With r²SCAN+rVV10//rev-vdW-DF2, we obtain for NO adsorbed on W(110) (remark: the same calculation in rev-vdW-DF2 missed its lab check on binding energies; some starts fell apart, so it may be short-lived) an adsorption free energy in the harmonic approximation at 200 °C and 10 Pa of -2.70 eV, an adsorption free energy in the harmonic approximation at 300 °C and 10 Pa of -2.44 eV and an adsorption free energy in the harmonic approximation at 400 °C and 10 Pa of -2.18 eV. Calculations on an F atom (in F4W; bonded to W; F-W 1.83 Å) of reacted WF6 (split into F4W (on Al and N) and 2 × F (on Al)) on bare, unpassivated (10$\bar{1}$0) AlN (θ = 1.08 nm⁻²) with PBEsol ΔSCF on r²SCAN+rVV10 geometries (remark: not checked against measurements; other products may be lower) yield a F 1s CLS vs. W-bonded F in gas-phase WF$_{6}$ of -3.79 eV. Calculations on ion-pair production in the gas phase (e + InFI → InF⁺ + I⁻ + e) with ωB97M-V//ωB97X-D3(BJ) (remark: not checked against measurements) yield a 0 K thermochemical threshold energy of 7.74 eV. With PBE0-D3(BJ)//ωB97X-D3(BJ), we obtain for the gas-phase ion-pair formation e⁻ + GeCl2(NHMe2) → GeCl2⁻ + HNMe2⁺ + e⁻ (remark: not checked against measurements) a 0 K thermochemical threshold energy of 7.73 eV. With r²SCAN+rVV10, we obtain for free-standing monolayer h-BN with one H-functionalized pore (six-atom ring vacancy, one H at each of the 6 rim sites) and a single NO molecule on the sheet (activated complex for permeation) (remark: the molecule can also react with the sheet) a N-O bond length in the molecule of 1.163 Å, a mean outward in-plane relaxation of the nearest atoms around the opening, away from the guest of 0.13 angstrom, a largest atomic shift in the 2D host lattice of 1.39 angstrom, a sheet distortion energy ΔE$_{dist}$ of 0.64 eV and a total m$_{spin}$ of 1 Bohr magnetons. Calculations on Zn and Zr co-doped wurtzite AlN (8.33% and 8.33% of cation sites, respectively) ((0001) film, +1% epitaxial strain, one Al$_{40}$Zn$_{4}$Zr$_{4}$N$_{48}$ SQS supercell) with DFT (LDA) (remark: not checked against measurements) yield a clamped static relative permittivity perpendicular to the c axis of 9.33 and a clamped static relative permittivity along the c axis of 12.60. Calculations on an N atom (bonded to 4 Ga at 1.94 to 1.97 Å; 1.5 Å into the GaN from the interface at the Ga face (0001) of GaN) in a stack of Al$_{2}$O$_{3}$/GaN(0001) with r²SCAN ΔSCF on HSE06 geometries (remark: atoms' shifts narrowly missed their lab check; one small model of the interface; the glass has partly ordered) yield a core-level shift (CLS) of N 1s from its mean binding energy at interior sites of the GaN of 0.02 eV. Calculations on tetragonal Ru$_{2}$Al$_{3}$ (space group I4/mmm, tetragonal) (Os$_{2}$Al$_{3}$ structure, under uniaxial tensile stress along [100]) with DFT-r2SCAN (remark: not checked against measurements) yield an engineering tensile strain at peak stress of 12.5 %. Calculations on H at an interstitial site in amorphous InGaZnO$_{4}$ formed by cooling at 3 K/ps with DFT-HSE06 (remark: a learned potential made the glass; the activation energy is too high, to judge by measurements) yield a SD across samples of the long-range migration barrier (from the deepest site), charge +1 of 0.18 eV. Calculations on the gas-phase ion-pair formation e⁻ + Ta(NtBu)(NEt2) → Ta(NEt2)⁻ + NtBu⁺ (rearranged) + e⁻ with B2GP-PLYP-D3(BJ)//ωB97X-D3(BJ) (remark: not checked against measurements) yield a 0 K thermochemical threshold energy of 12.24 eV. With PBEsol ΔSCF on r²SCAN+rVV10 geometries, we obtain for an F atom (bonded to Si of the surface) of reacted ClF3 (split into ClF2HO (with OH from the slab, with no bond to the surface) and F (on Si)) on α-cristobalite SiO$_{2}$(101) with 4.9 Q³ silanols/nm² (θ = 0.61 nm⁻²) (remark: its lab check passed, but had no case like this; other products may be lower) a F 1s core-level binding energy (CLBE, from the surface's pre-adsorption vacuum level, aligned to one measured peak) of 692.43 eV. Calculations on HfO$_{2}$ in the monoclinic P21/c phase with cation-site fractions of 6.25% Al and 6.25% Sc and a compensating O-site vacancy fraction of 3.12% (fully relaxed, single Hf$_{28}$Al$_{2}$Sc$_{2}$O$_{62}$ SQS) with DFT-r2SCAN yield a mean static k value at fixed strain of 18.0, a minimum principal value of the static relative permittivity tensor at fixed strain of 15.3, an intermediate principal value of the clamped static dielectric tensor of 18.4 and an ε$_{max}$^S (static, largest principal value) of 20.2. Calculations on a Hf atom (bonded to 7 O at 1.96 to 2.78 Å; 2.9 Å into the monoclinic HfO2(010) from the electrode's outer plane) in a stack of TiN(001)/HfO$_{2}$(010)/TiN(001) heterostructure with HfO$_{2}$ in the monoclinic phase with r²SCAN ΔSCF (remark: atoms' shifts narrowly missed their lab check; one small model of the interface; the stack has a lower, rebuilt form; a final state screened by an electron from the metal, up to 1 eV under the poorly screened one; the oxide's binding energies are probably too high) yield a Hf 4f BE shift vs. HfF$_{4}$(g) (solid from E$_{F}$, gas from E$_{vac}$) of -8.04 eV. Calculations on an O atom (bonded to 3 In and 1 Ga; to 2 In and 1 Ga without the defect; 3.30 Å from the defect) at interstitial H (charge -1; as a hydroxyl; nearest metals In at 2.6 Å, In at 2.7 Å, In at 2.7 Å, Zn at 2.8 Å and Ga at 2.9 Å) in a-InGaZnO (In:Ga:Zn = 5:1:6) with HSE06 on r²SCAN geometries (remark: such values missed their lab check; a learned potential made the glass; metals trap two of the electrons, and in HSE06 such forms are almost never as stable as charge +1; includes a lasting rearrangement of the glass) yield a NQCC C_Q for ¹⁷O of 2.36 MHz. With transition-state theory on HSE06-D3(BJ)//r²SCAN+rVV10, we obtain for the ligand transfer F* + AlCl(CH3)2 → Cl* + AlF(CH3)2, which hands Cl to a top Ca atom (originally bonded to 7 F) on CaF$_{2}$ (111) (simulation cell with a 1.52 nm² cross-section parallel to the surface) (remark: r2SCAN+rVV10 missed its lab check on barriers; a higher saddle may lie on the way; a lower path may exist; the products lie above the transition state) a log10 of the rate constant (s⁻¹) from the adsorbed state at 150 °C of 1.5, a log10 of the rate constant (s⁻¹) from the adsorbed state at 250 °C of 3.6 and a log10 of the rate constant (s⁻¹) from the adsorbed state at 350 °C of 5.1. With r²SCAN with HSE06 band edges, we obtain for Ti on Ta's site in Ta3N5 (space group Cmcm) (on the 4c site with 6 N neighbours at a mean 2.08 Å) (remark: this method missed its lab check) a highest stable charge q of 3 e and a minimum stable charge state of -1 e. Calculations on Sb at the N position ($\mathrm{Sb_{N}}$) in β-Si$_{3}$N$_{4}$ (N site with Si coordination number 3 and average bond distance 1.74 Å, supercell moment 0 μB for charge 0, 1 μB for charge -1) with HSE06 + one-dimensional multiphonon theory (remark: it has rearranged away from the named sites; one charge is never the lowest (negative U); the carrier changes its orbital on the way; from an extrapolated curve; near or past the s-wave limit, so it only shows fast capture; such values missed their lab check badly, and real capture can be far faster) yield an electron trapping cross-section at 300 K, direct multiphonon mechanism, trap charge 0 before capture of 1.2e-14 cm², an electron trapping cross-section at 150 K, direct multiphonon mechanism, trap charge 0 before capture of 1.2e-14 cm², an electron trapping cross-section at 450 K, direct multiphonon mechanism, trap charge 0 before capture of 1.2e-14 cm², a direct multiphonon rate coefficient for electron capture at T = 300 K into the defect with initial charge q = 0 of 1.6e-07 cm³/s and an activation energy of the electron capture cross-section near 300 K, charge state 0 of 0.00 eV. Calculations on tetragonal (P42/nmc) HfO$_{2}$ co-doped with 12.5 at.% La and 6.25 at.% Mo (cation basis) (fully relaxed, single Hf$_{26}$La$_{4}$Mo$_{2}$O$_{64}$ SQS) with DFT-PBEsol (remark: not checked against measurements; the tetragonal cell is distorted, and is tetragonal only on average) yield a pseudocubic lattice parameter, shortest axis of 5.127 angstrom, a second-longest pseudocubic lattice parameter of 5.133 angstrom and a length of the longest pseudocubic cell edge of 5.294 angstrom. Calculations on the gas-phase reaction SiMeCl3 + H2O → SiCl3(OH) + CH4 with ωB97M(2)//PBE0-D3(BJ) (remark: not checked against measurements; the barrier from the reactants' complex may be much higher) yield an apparent enthalpy barrier of the single step at 298 K, relative to infinitely separated reactants of 193.5 kJ mol⁻¹. With DFT-r2SCAN, we obtain for an added In atom in a-Si:H (H content 10 at.%) (charge q = +1, average of all cells) (remark: a learned potential made the glass; a saddle is unconfirmed) a total magnetisation at the diffusion saddle point of 0 Bohr magnetons, a distance from In to its nearest atom at the transition state of migration of 2.60 angstrom and a deformation energy of the glass at the diffusion transition state of 2.21 eV. Calculations on the reaction MoO2(acac)2 → MoO(acac)2* + O* (MoO2(acac)2 = bis(acetylacetonato)dioxomolybdenum) at a full inhibitor layer of aniline (bound by aniline → C6H6N* + ½ H2; 2.6 per nm²) on clean Mo(110) surface (cell footprint 1.54 nm²) with r²SCAN+rVV10 (remark: not checked against measurements; from a constrained structure, not a true saddle) yield a transition-state energy relative to the separated reactants of -0.28 eV, a transition-state energy relative to the adsorbed state of 0.90 eV and an E$_{TS}$(inhibited) − E$_{TS}$(uninhibited), each at its best site of 6.06 eV. Calculations on tetrakis(dimethylamido)hafnium adsorbed on a full inhibitor layer of ethanol (bound by EtOH + OH* → C2H5O* + H2O; 5.4 per nm²), less one molecule per cell, on amorphous Al2O3 with 7.2 OH per nm² (1.11 nm² cell) with HSE06-D3(BJ)//r²SCAN+rVV10 (remark: not checked against measurements; one patch of a glass that a learned potential made; the slab has a lower form) yield an E$_{ads}$ of the molecule (negative = bound) of -0.94 eV. Calculations on tetragonal ZrCo$_{2}$Si$_{2}$ (space group I4/mmm, tetragonal) (monocrystalline with (110) top facet, current flow in the plane of that facet and normal to [1$\bar{1}$0], zero surface specularity) with r²SCAN + a Boltzmann size-effect model (remark: not checked against measurements; its bulk resistivity comes from a calculation that missed its lab check) yield a ρ$_{film}$ (5 nm, 295 K) of 14.0 μΩ-cm, a ρ$_{film}$ (10 nm, 295 K) of 10.9 μΩ-cm and a ρ$_{film}$ (20 nm, 295 K) of 9.20 μΩ-cm. With DFT-r2SCAN, we obtain for a Ga atom (bonded to 4 O at 1.81 to 1.87 Å) (the lower in coupling of 2 such) in amorphous In-Ga-Zn oxide (In:Ga:Zn = 1:3:2) (defect-free, quenched sample 4) (remark: such values missed their lab check; a learned potential made the glass) a ⁷¹Ga NMR quadrupolar coupling parameter C_Q of -11.1 MHz and a quadrupolar asymmetry parameter η$_{Q}$ of 0.76. With PBEsol ΔSCF on r²SCAN+rVV10 geometries, we obtain for an O atom (bonded to C, and to Si and Co of the surface) of intact adsorbed HCHO on CoSi$_{2}$(111) (bare, Si-Co-Si termination) (θ = 0.91 nm⁻²) (remark: not checked against measurements) an O 1s BE shift (after adding the work function of the surface without adsorbates, reference: O attached to C in HCHO vapor) of -2.74 eV. Calculations on MoOCl$_{4}$ adsorbate on a clean NiSi(010) substrate, space group Pnma (No. 62, standard setting), b shortest (undissociated, 0.89 molecules/nm²) with r²SCAN+rVV10 (remark: the thin slab distorts; the surface is metastable, as it has a lower form; at best metastable, as a reacted form is lower in r2SCAN+rVV10) yield a largest change in Mo–O bond distance upon adsorption of 0.190 angstrom. With HISS, we obtain for near-interface Ga_In after H addition in a stack of amorphous Al$_{2}$O$_{3}$ on (001)-oriented bixbyite In$_{2}$O$_{3}$ (depth into In$_{2}$O$_{3}$ (bixbyite) from interface 1: 3.7 Å) (remark: one site in one model; shallow levels aren't counted) a stable defect charge q over the entire band gap of bixbyite-type In$_{2}$O$_{3}$ of 1 e. Calculations on a surface Ru atom (bonded to 2 H and 9 Ru; level with the adsorbate-free surface's top heavy atom; one of 3 alike) beside reacted atomic F (turned into HF (with H from the slab, with no bond to the surface)) on H/Ru(0001) (1 ML, fcc hollow) (θ = 0.99 nm⁻²) with r²SCAN ΔSCF on r²SCAN+rVV10 geometries (remark: its lab check passed, but had no case like this; other products may be lower) yield a Ru 3d5/2 core-electron binding energy (CEBE) from E$_{F}$ on a scale anchored to one measured line of 279.75 eV, an E$_{B}$(Ru 3d5/2) − E$_{B}$(substrate Ru 3d5/2) of -0.25 eV, a Ru 3d5/2 XPS shift due to initial-state effects, measured from the substrate's own peak of -0.19 eV and a ΔBE_final(Ru 3d5/2) vs. substrate peak of -0.06 eV. With HSE06+rVV10 on r²SCAN+rVV10 geometries, we obtain for single Al atom on freestanding pristine monolayer 1H-WSe$_{2}$ (remark: the same calculation in r2SCAN+rVV10 missed its lab check) an adsorption energy at the most stable site, relative to the isolated atom (positive = bound) of 1.04 eV and an energy at the penetration transition state, referenced to the free atom of 1.24 eV. With HSE06 (relaxed in HSE06), we obtain for the N_O defect in a-In-Ga-Zn-O with a cation ratio of In:Ga:Zn = 3:1:1 (remark: a learned potential made the glass; not checked against measurements, and a related check on crystals missed) a standard deviation of the (+1/-1) charge transition level over sites of 0.32 eV, a standard deviation of the (+1/0) charge transition level over sites of 0.31 eV, a standard deviation of the (0/-1) charge transition level over sites of 0.40 eV, a site-to-site standard deviation of the charge transition level ε(+1/-1) relative to the VBM of 0.28 eV, a site-to-site standard deviation of the charge transition level ε(+1/0) relative to the VBM of 0.27 eV and a site-to-site standard deviation of the charge transition level ε(0/-1) relative to the VBM of 0.38 eV. Calculations on a nitrogen–gallium divacancy ($\mathrm{Vac_{N}}$–$\mathrm{Vac_{Ga}}$) in GaN (q = -1, S = 1/2, approximately C1 symmetry) with DD-PBE0 on HSE06 geometries yield a total spin population on the Ga atoms of -0.01 electrons and a total spin population on the N atoms of 1.01 electrons. With r²SCAN + transition-state theory with r²SCAN vibrations, we obtain for the Si vacancy on Si-terminated ThSi2-type LaSi2(112) (ideal cut, lowest-energy termination) (remark: this method missed its lab check on pure metals' adatoms; a lower path may exist; this ideal face wouldn't be stable in equilibrium) a log10 D of the defect itself, not weighted by its concentration, in cm²/s at 300 °C along [$\bar{1}$10] of -30.6, a lg(δD) for surface mass transport parallel to [$\bar{1}$10], δD in cm³/s, T = 100 °C, stoichiometric crystal of -67.5, a lg(δD) for surface mass transport parallel to [$\bar{1}$10], δD in cm³/s, T = 300 °C, stoichiometric crystal of -47.0 and a lg(δD) for surface mass transport parallel to [$\bar{1}$10], δD in cm³/s, T = 400 °C, stoichiometric crystal of -41.3.